{"compound": "Cd2 Pb1 Se4 Sn1", "space_group": "R3m", "system": "on the lattice of PbSnZn2Se4", "method": "SG4", "mean density of states in a window of roughly ±0.2 eV centred on E_F [states/eV per atom]": 0.060}
{"compound": "Pt2NiCuAl6", "space_group": "P3m1", "method": "DFT (r2SCAN)", "mean density of states in a window of roughly ±0.2 eV centred on E_F [states/eV per atom]": 0.187}
{"compound": "Ru3 Si1", "space_group": "Fm3̄m", "method": "DFT (r2SCAN)", "mean density of states in a window of roughly ±0.2 eV centred on E_F [states/eV per atom]": 0.891, "Fermi velocity averaged over the Fermi surface [10⁵ m/s]": 2.679, "spin polarisation in the vicinity of the Fermi level [%]": 30.53, "maximum local spin moment [μ_B]": 1.744}
{"compound": "Sr2Zn3Ga4Pb", "space_group": "P-4m2", "system": "+0.8% uniaxial strain along [110]", "method": "WC", "mean density of states in a window of roughly ±0.2 eV centred on E_F [states/eV per atom]": 0.337}
{"compound": "Al3 Cu1 Pt1", "space_group": "Imm2", "method": "DFT (PBEsol)", "mean density of states in a window of roughly ±0.2 eV centred on E_F [states/eV per atom]": 0.253}
{"compound": "vanadium hemicarbide", "space_group": "I4/mcm", "method": "MS-PBEl", "mean density of states in a window of roughly ±0.2 eV centred on E_F [states/eV per atom]": 0.436}
{"compound": "B2 C2 La3 N2", "space_group": "C2/m", "system": "+1% biaxial strain in the (100) plane, other dimensions held", "method": "DFT (PBEsol)", "mean density of states in a window of roughly ±0.2 eV centred on E_F [states/eV per atom]": 0.227, "strain energy [meV/atom]": 1.937, "half-trace of the in-plane stress tensor (compression negative) [GPa]": 2.131}
{"compound": "V3 Zn2", "space_group": "I4/mmm", "system": "+0.5% uniaxial strain along [110]", "method": "N12", "mean density of states in a window of roughly ±0.2 eV centred on E_F [states/eV per atom]": 0.842, "strain energy [meV/atom]": -0.027, "σ (uniaxial, tension positive) [GPa]": -0.214}
{"compound": "Cu7 Tl1", "space_group": "Fm3̄m", "method": "DFT (PBEsol)", "mean density of states in a window of roughly ±0.2 eV centred on E_F [states/eV per atom]": 0.246}
{"compound": "Ca1 Cu1 O2", "space_group": "P2₁/m", "method": "DFT (PBEsol)", "mean density of states in a window of roughly ±0.2 eV centred on E_F [states/eV per atom]": 0.249}
{"compound": "As1 Ga2 In3 Sb4", "space_group": "R3m", "method": "DFT (PBEsol)", "mean density of states in a window of roughly ±0.2 eV centred on E_F [states/eV per atom]": 0.042}
{"compound": "Co1 Pb1 S2", "space_group": "P4/nmm", "method": "DFT (r2SCAN)", "mean density of states in a window of roughly ±0.2 eV centred on E_F [states/eV per atom]": 0.379, "spin polarisation in the vicinity of the Fermi level [%]": -35.48, "maximum local spin moment [μ_B]": 1.540}
{"compound": "BaAuO2", "space_group": "Cmmm", "method": "MS2", "mean density of states in a window of roughly ±0.2 eV centred on E_F [states/eV per atom]": 0.407}
{"compound": "Pb1 Th1", "space_group": "P4/mmm", "method": "DFT (r2SCAN)", "mean density of states in a window of roughly ±0.2 eV centred on E_F [states/eV per atom]": 0.642, "Fermi velocity averaged over the Fermi surface [10⁵ m/s]": 4.664}
{"compound": "Hf4Ru3Co", "space_group": "Pmmm", "method": "optPBE-vdW", "mean density of states in a window of roughly ±0.2 eV centred on E_F [states/eV per atom]": 0.529, "spin polarisation in the vicinity of the Fermi level [%]": 24.93, "maximum local spin moment [μ_B]": 0.625}
{"compound": "S3 Sr1 V1", "space_group": "Cmc2₁", "method": "DFT (PBEsol)", "mean density of states in a window of roughly ±0.2 eV centred on E_F [states/eV per atom]": 0.539, "spin polarisation in the vicinity of the Fermi level [%]": 75.44, "maximum local spin moment [μ_B]": 0.552}